Q: What does r²SCAN give for Ni2AuCuIn8 (P422)?
A: The formation energy from the elements is -0.1 eV per atom.

Task: estimate the PBEsol result for Ni2Pd3 (C2/c, monoclinic) (ferromagnetically ordered).
Answer: formation energy from the elements 0.0 eV per atom

Task: estimate the rVV10 result for MoRuS4Cl (P4/nmm, tetragonal).
Answer: formation energy from the elements -0.4 eV per atom

Task: estimate the r²SCAN result for Cu2AgPTe4 (Aem2, orthorhombic).
Answer: formation energy from the elements 0.0 eV per atom

Q: What does r²SCAN give for Ni3CoNb2 (Cmmm, orthorhombic)?
A: The formation energy from the elements is -0.1 eV per atom.

Q: What does PET-MAD-S 1.6 (machine-learned potential) give for WGaCl6 (F-43m)?
A: The formation energy from the elements is -0.9 eV per atom.

Task: estimate the r²SCAN result for V5MoSi2 (P-4m2) (remark: doubtful: it includes the strain energy of another functional's geometry).
Answer: formation energy from the elements -0.5 eV per atom

Task: estimate the rev-vdW-DF2 result for AgTe2O5 (C2/c, monoclinic).
Answer: formation energy from the elements -0.9 eV per atom

Q: What does rev-vdW-DF2 give for Mo3TaSe7Te (P3m1, trigonal)?
A: The formation energy from the elements is -0.6 eV per atom.

Q: What does N12 give for Mo3CAs (Cmcm, orthorhombic)?
A: The formation energy from the elements is -0.3 eV per atom.

Task: estimate the MACE-MPA-0 (machine-learned potential) result for AgCsBr2Cl (I4/mmm, tetragonal).
Answer: formation energy from the elements -1.1 eV per atom

Task: estimate the LDA result for Fe2CoNi5 (Pmmm) (remark: doubtful: it includes the strain energy of another functional's geometry).
Answer: formation energy from the elements -0.1 eV per atom

Q: What does PET-MAD-S 1.6 (machine-learned potential) give for Pb3MgS3Se (Pmmm, orthorhombic)?
A: The formation energy from the elements is -0.9 eV per atom.

Q: What does r²SCAN give for PbZnCu2Te4 (Aem2, orthorhombic)?
A: The formation energy from the elements is -0.2 eV per atom.

Q: What does LDA give for Zn2PbS3 (P-3m1) (remark: doubtful: it includes the strain energy of another functional's geometry)?
A: The formation energy from the elements is -0.6 eV per atom.

Q: What does PET-OMat-S (machine-learned potential) give for Cu2Ni5Ru (P-6m2, hexagonal)?
A: The formation energy from the elements is 0.1 eV per atom.

Task: estimate the PBEsol result for KBaMo6Te6 (P-6).
Answer: formation energy from the elements -0.6 eV per atom

Task: estimate the r²SCAN result for Ti7Bi (I4/mmm).
Answer: formation energy from the elements -0.1 eV per atom

Q: What does MS0 give for HgBa2Se2F2 (P-4m2, tetragonal)?
A: The formation energy from the elements is -2.4 eV per atom.

Q: What does r²SCAN give for Co5W (Cmmm, orthorhombic)?
A: The formation energy from the elements is 0.1 eV per atom.

Task: estimate the PBEsol result for InZnY (C2/m, monoclinic).
Answer: formation energy from the elements -0.5 eV per atom

Task: estimate the PET-OMat-S (machine-learned potential) result for In6Pd2Ni2Ca (Amm2, orthorhombic).
Answer: formation energy from the elements -0.3 eV per atom

Task: estimate the WC result for Sc2YSb3 (I4/mmm, tetragonal) (remark: doubtful: it includes the strain energy of another functional's geometry).
Answer: formation energy from the elements -1.1 eV per atom

Task: estimate the RPA@r2SCAN result for Co4NbSc (F-43m, cubic).
Answer: formation energy from the elements -0.2 eV per atom

Task: estimate the PBEsol result for Zn2AuCaGe (I4mm, tetragonal).
Answer: formation energy from the elements -0.5 eV per atom

Task: estimate the HSE06 result for MnLa2CdO6 (R-3, rhombohedral).
Answer: formation energy from the elements -2.5 eV per atom

Q: What does r²SCAN give for Sb5GaP5As (Pmm2, orthorhombic)?
A: The formation energy from the elements is 0.3 eV per atom.

Task: estimate the revTPSS result for InYCO (P63mc, hexagonal).
Answer: formation energy from the elements -1.2 eV per atom

Task: estimate the r²SCAN result for In3B3PSb5 (Pmm2, orthorhombic) (remark: doubtful: it includes the strain energy of another functional's geometry).
Answer: formation energy from the elements 0.6 eV per atom

Task: estimate the LAK result for MgGeSe3 (Pnma, orthorhombic) (remark: doubtful: it includes the strain energy of another functional's geometry).
Answer: formation energy from the elements -0.4 eV per atom

Q: What does r²SCAN give for NbTiSi2As2 (P4mm, tetragonal)?
A: The formation energy from the elements is -0.7 eV per atom.

Task: estimate the PET-OMat-S (machine-learned potential) result for InGaAs2 (Fd-3m).
Answer: formation energy from the elements 0.0 eV per atom